DFT results

Formula & Space group & Method & Remark & Formation energy from the elements [eV atom⁻¹] \\
\hline
VRh$_2$Pt & P4/mmm & LAK & - & -0.4 \\
RbZnP & P63/mmc & DFT (LDA) & doubtful: it includes the strain energy of another functional's geometry & -0.4 \\
RuRh$_4$Ti$_5$ & P4/mmm & hybrid DFT (HSE06) & - & -0.9 \\
Zn$_2$Cd$_3$SeS$_4$ & Cm & DFT (PBEsol) & - & -0.7 \\
BaScPt2Zn & I-4m2 & r2SCAN+SOC & - & -0.9 \\
BaSrFe2O6 & Fm-3m & WC & doubtful: it includes the strain energy of another functional's geometry & -2.0 \\
TiAu$_4$Zn$_3$ & P4/mmm & hybrid DFT (HSE06) & doubtful: it includes the strain energy of another functional's geometry & -0.3 \\
CoRh$_4$Al$_5$ & P4/m & hybrid DFT (HSE06) & doubtful: it includes the strain energy of another functional's geometry & -1.2 \\
Cs$_2$LiSb & F$\bar{4}$3m & MACE-MPA-0 (machine-learned potential) & - & -0.2 \\
Ta$_5$ZrC$_3$ & P3m1 & AM05 & doubtful: it includes the strain energy of another functional's geometry & -0.6 \\
K$_2$AuCuS$_2$ & C2/m & r2SCAN+D3(BJ) & - & -0.9 \\
ReAgF$_6$ & R$\bar{3}$ & WC & - & -2.0 \\
In$_3$Al$_2$As$_2$Sb$_3$ & Imm2 & r2SCAN+D3(BJ) & - & -0.3 \\
MgSn$_2$GeO$_4$ & I4mm & optB88-vdW & - & -1.6 \\
AgIn$_2$ & Fm$\bar{3}$m & rSCAN & - & -0.1 \\
Ba2AuP & R3m & DFT (r2SCAN) & - & -1.0 \\
TiCoPtCu & F$\bar{4}$3m & hybrid DFT (HSE06) & - & -0.3 \\
Na$_2$LiO$_9$ & Imm2 & hybrid DFT (HSE06) & - & -0.4 \\
CsLuTeSe & R3m & DFT (r2SCAN) & - & -1.7 \\
Nb$_2$Ga$_3$Pd$_3$ & C222 & OFR2 & - & -0.3 \\
InGaB$_3$N$_5$ & Cm & DFT (r2SCAN) & - & -0.5 \\
ZrRuRhGa & F$\bar{4}$3m & DFT (PBEsol) & - & -0.8 \\
K$_2$SrO$_2$ & P$\bar{3}$m1 & WC & doubtful: it includes the strain energy of another functional's geometry & -1.7 \\
Hg$_5$S$_4$Se & I4/mmm & r2SCAN+rVV10 & - & -0.1 \\